With r2SCAN+U, we obtain for ZnNi2SbO6 (R3, rhombohedral) a B/G ratio of 2.67, a longitudinal acoustic velocity of 6.50 km s⁻¹, a transverse sound velocity of 3.25 km s⁻¹, a mean sound speed of 3.65 km s⁻¹, a Debye temperature θ_D of 498 K and a κ_min of 1.5 W m-1 K-1.

With r²SCAN, we obtain for Nd2Cu(SO4)2(TeO3)2 (P-1, triclinic) a B/G ratio of 1.73, a longitudinal acoustic velocity of 4.29 km s⁻¹, a transverse sound velocity of 2.45 km s⁻¹, a mean sound speed of 2.72 km s⁻¹, a Debye temperature θ_D of 336 K and a κ_min of 0.88 W m-1 K-1.

Calculations on VMo5Si2 (P-4m2, tetragonal) with r²SCAN (remark: metallic, and in good metals electrons carry most of the heat) yield a B/G ratio of 1.80, a longitudinal acoustic velocity of 7.24 km s⁻¹, a transverse sound velocity of 4.09 km s⁻¹, a mean sound speed of 4.55 km s⁻¹, a Debye temperature θ_D of 559 K and a κ_min of 1.5 W m-1 K-1.

Calculations on NbBe3 (R-3m, rhombohedral) with r²SCAN (remark: metallic, and in good metals electrons carry most of the heat) yield a B/G ratio of 1.17, a longitudinal acoustic velocity of 8.47 km s⁻¹, a transverse sound velocity of 5.35 km s⁻¹, a mean sound speed of 5.89 km s⁻¹, a Debye temperature θ_D of 801 K and a κ_min of 2.2 W m-1 K-1.

Calculations on Ba3RuO6 (P2_1/c, monoclinic) with r²SCAN yield a B/G ratio of 4.99, a longitudinal acoustic velocity of 4.49 km s⁻¹, a transverse sound velocity of 1.78 km s⁻¹, a mean sound speed of 2.02 km s⁻¹, a Debye temperature θ_D of 235 K and a κ_min of 0.69 W m-1 K-1.

With r2SCAN+U+rVV10, we obtain for MnS2O6F2 (P-3) a B/G ratio of 1.48, a longitudinal acoustic velocity of 3.71 km s⁻¹, a transverse sound velocity of 2.21 km s⁻¹, a mean sound speed of 2.45 km s⁻¹, a Debye temperature θ_D of 304 K and a κ_min of 0.79 W m-1 K-1.

With r²SCAN, we obtain for CuPtSbSe3 (P2_12_12_1, orthorhombic) a B/G ratio of 2.27, a longitudinal acoustic velocity of 3.26 km s⁻¹, a transverse sound velocity of 1.72 km s⁻¹, a mean sound speed of 1.92 km s⁻¹, a Debye temperature θ_D of 203 K and a κ_min of 0.47 W m-1 K-1.

With r²SCAN, we obtain for PbZrO3 (Pnma, orthorhombic) a B/G ratio of 2.32, a longitudinal acoustic velocity of 5.63 km s⁻¹, a transverse sound velocity of 2.95 km s⁻¹, a mean sound speed of 3.30 km s⁻¹, a Debye temperature θ_D of 406 K and a κ_min of 1.1 W m-1 K-1.

With r²SCAN, we obtain for RhPd2Pt6 (C2/m, monoclinic) (remark: metallic, and in good metals electrons carry most of the heat) a B/G ratio of 3.18, a longitudinal acoustic velocity of 4.31 km s⁻¹, a transverse sound velocity of 2.03 km s⁻¹, a mean sound speed of 2.28 km s⁻¹, a Debye temperature θ_D of 275 K and a κ_min of 0.76 W m-1 K-1.

Calculations on Ho2Ni3B6 (Cmmm, orthorhombic) with r²SCAN (remark: metallic, and in good metals electrons carry most of the heat) yield a B/G ratio of 1.34, a longitudinal acoustic velocity of 6.93 km s⁻¹, a transverse sound velocity of 4.24 km s⁻¹, a mean sound speed of 4.68 km s⁻¹, a Debye temperature θ_D of 639 K and a κ_min of 1.8 W m-1 K-1.

With r²SCAN, we obtain for Y2CoNiGa4 (Amm2, orthorhombic) (remark: metallic, and in good metals electrons carry most of the heat) a B/G ratio of 2.00, a longitudinal acoustic velocity of 4.83 km s⁻¹, a transverse sound velocity of 2.65 km s⁻¹, a mean sound speed of 2.95 km s⁻¹, a Debye temperature θ_D of 340 K and a κ_min of 0.85 W m-1 K-1.

Calculations on TlZrF5 (P21/c) with r²SCAN yield a B/G ratio of 2.65, a longitudinal acoustic velocity of 3.48 km s⁻¹, a transverse sound velocity of 1.74 km s⁻¹, a mean sound speed of 1.95 km s⁻¹, a Debye temperature θ_D of 236 K and a κ_min of 0.64 W m-1 K-1.

Calculations on Nb2S9 (P-1, triclinic) with r2SCAN+rVV10 yield a B/G ratio of 1.87, a longitudinal acoustic velocity of 3.39 km s⁻¹, a transverse sound velocity of 1.90 km s⁻¹, a mean sound speed of 2.11 km s⁻¹, a Debye temperature θ_D of 223 K and a κ_min of 0.50 W m-1 K-1.

Calculations on La2Si3 (Cmcm, orthorhombic) with r²SCAN (remark: metallic, and in good metals electrons carry most of the heat) yield a B/G ratio of 1.74, a longitudinal acoustic velocity of 5.20 km s⁻¹, a transverse sound velocity of 2.97 km s⁻¹, a mean sound speed of 3.30 km s⁻¹, a Debye temperature θ_D of 344 K and a κ_min of 0.76 W m-1 K-1.

With r²SCAN, we obtain for Mg6Bi2N (Fm-3m, cubic) (remark: metallic, and in good metals electrons carry most of the heat) a B/G ratio of 9.29, a longitudinal acoustic velocity of 3.40 km s⁻¹, a transverse sound velocity of 1.04 km s⁻¹, a mean sound speed of 1.19 km s⁻¹, a Debye temperature θ_D of 129 K and a κ_min of 0.41 W m-1 K-1.

Calculations on MnFeSi2 (P4/mmm, tetragonal) with r²SCAN (remark: metallic, and in good metals electrons carry most of the heat) yield a B/G ratio of 2.08, a longitudinal acoustic velocity of 7.70 km s⁻¹, a transverse sound velocity of 4.17 km s⁻¹, a mean sound speed of 4.65 km s⁻¹, a Debye temperature θ_D of 634 K and a κ_min of 1.9 W m-1 K-1.

Calculations on KTm2Cu3Se5 (Cmcm, orthorhombic) with r²SCAN yield a B/G ratio of 1.66, a longitudinal acoustic velocity of 3.79 km s⁻¹, a transverse sound velocity of 2.19 km s⁻¹, a mean sound speed of 2.43 km s⁻¹, a Debye temperature θ_D of 258 K and a κ_min of 0.58 W m-1 K-1.

Calculations on BaAuAs2 (Cmcm, orthorhombic) with r2SCAN+rVV10 (remark: metallic, and in good metals electrons carry most of the heat) yield a B/G ratio of 2.49, a longitudinal acoustic velocity of 3.59 km s⁻¹, a transverse sound velocity of 1.83 km s⁻¹, a mean sound speed of 2.05 km s⁻¹, a Debye temperature θ_D of 210 K and a κ_min of 0.48 W m-1 K-1.

With r²SCAN, we obtain for CaLaRh2N2 (P-4m2) (remark: metallic, and in good metals electrons carry most of the heat) a B/G ratio of 2.45, a longitudinal acoustic velocity of 5.36 km s⁻¹, a transverse sound velocity of 2.75 km s⁻¹, a mean sound speed of 3.08 km s⁻¹, a Debye temperature θ_D of 356 K and a κ_min of 0.91 W m-1 K-1.

Calculations on CaMgZn2O4 (I-42m) with r²SCAN yield a B/G ratio of 3.89, a longitudinal acoustic velocity of 5.82 km s⁻¹, a transverse sound velocity of 2.55 km s⁻¹, a mean sound speed of 2.88 km s⁻¹, a Debye temperature θ_D of 365 K and a κ_min of 1.1 W m-1 K-1.

Calculations on AgHgSI (Pmma, orthorhombic) with r2SCAN+rVV10 yield a B/G ratio of 4.90, a longitudinal acoustic velocity of 2.41 km s⁻¹, a transverse sound velocity of 0.96 km s⁻¹, a mean sound speed of 1.09 km s⁻¹, a Debye temperature θ_D of 106 K and a κ_min of 0.26 W m-1 K-1.

With r2SCAN+U, we obtain for NbVO4 (P21/c) a B/G ratio of 2.29, a longitudinal acoustic velocity of 7.66 km s⁻¹, a transverse sound velocity of 4.02 km s⁻¹, a mean sound speed of 4.50 km s⁻¹, a Debye temperature θ_D of 603 K and a κ_min of 1.8 W m-1 K-1.

With r²SCAN, we obtain for Ta3NbCo2 (Fmm2) (remark: metallic, and in good metals electrons carry most of the heat) a B/G ratio of 2.95, a longitudinal acoustic velocity of 4.95 km s⁻¹, a transverse sound velocity of 2.39 km s⁻¹, a mean sound speed of 2.69 km s⁻¹, a Debye temperature θ_D of 323 K and a κ_min of 0.88 W m-1 K-1.

With r2SCAN+U, we obtain for MgZn2Mn3O8 (P1) a B/G ratio of 2.26, a longitudinal acoustic velocity of 6.80 km s⁻¹, a transverse sound velocity of 3.59 km s⁻¹, a mean sound speed of 4.01 km s⁻¹, a Debye temperature θ_D of 547 K and a κ_min of 1.6 W m-1 K-1.

Calculations on C12H12Br2N2Zn (P-1, triclinic) with r2SCAN+rVV10 yield a B/G ratio of 3.14, a longitudinal acoustic velocity of 3.22 km s⁻¹, a transverse sound velocity of 1.52 km s⁻¹, a mean sound speed of 1.71 km s⁻¹, a Debye temperature θ_D of 226 K and a κ_min of 0.69 W m-1 K-1.

With r²SCAN, we obtain for La5CuAg4 (P4/mmm, tetragonal) (remark: metallic, and in good metals electrons carry most of the heat) a B/G ratio of 2.94, a longitudinal acoustic velocity of 3.29 km s⁻¹, a transverse sound velocity of 1.59 km s⁻¹, a mean sound speed of 1.79 km s⁻¹, a Debye temperature θ_D of 178 K and a κ_min of 0.40 W m-1 K-1.

Calculations on Ca2MnCrO6 (P-1, triclinic) with r2SCAN+U yield a B/G ratio of 1.88, a longitudinal acoustic velocity of 8.58 km s⁻¹, a transverse sound velocity of 4.79 km s⁻¹, a mean sound speed of 5.34 km s⁻¹, a Debye temperature θ_D of 728 K and a κ_min of 2.1 W m-1 K-1.

Calculations on Y2CrZnAs2O2 (P-4m2) with r²SCAN (remark: metallic, and in good metals electrons carry most of the heat) yield a B/G ratio of 2.07, a longitudinal acoustic velocity of 4.94 km s⁻¹, a transverse sound velocity of 2.68 km s⁻¹, a mean sound speed of 2.99 km s⁻¹, a Debye temperature θ_D of 344 K and a κ_min of 0.86 W m-1 K-1.

Calculations on Mg6PtBi2 (P-62m) with r²SCAN (remark: metallic, and in good metals electrons carry most of the heat) yield a B/G ratio of 4.26, a longitudinal acoustic velocity of 3.27 km s⁻¹, a transverse sound velocity of 1.38 km s⁻¹, a mean sound speed of 1.56 km s⁻¹, a Debye temperature θ_D of 164 K and a κ_min of 0.42 W m-1 K-1.

With r²SCAN, we obtain for Y6Pd5Cu (Cmmm, orthorhombic) (remark: metallic, and in good metals electrons carry most of the heat) a B/G ratio of 2.78, a longitudinal acoustic velocity of 4.32 km s⁻¹, a transverse sound velocity of 2.13 km s⁻¹, a mean sound speed of 2.39 km s⁻¹, a Debye temperature θ_D of 257 K and a κ_min of 0.62 W m-1 K-1.

Calculations on Ca2AuZn (Amm2, orthorhombic) with r²SCAN (remark: metallic, and in good metals electrons carry most of the heat) yield a B/G ratio of 2.53, a longitudinal acoustic velocity of 3.45 km s⁻¹, a transverse sound velocity of 1.75 km s⁻¹, a mean sound speed of 1.97 km s⁻¹, a Debye temperature θ_D of 199 K and a κ_min of 0.45 W m-1 K-1.

Calculations on AlHf4S8 (F-43m, cubic) with r²SCAN (remark: metallic, and in good metals electrons carry most of the heat) yield a B/G ratio of 2.15, a longitudinal acoustic velocity of 4.42 km s⁻¹, a transverse sound velocity of 2.37 km s⁻¹, a mean sound speed of 2.65 km s⁻¹, a Debye temperature θ_D of 286 K and a κ_min of 0.67 W m-1 K-1.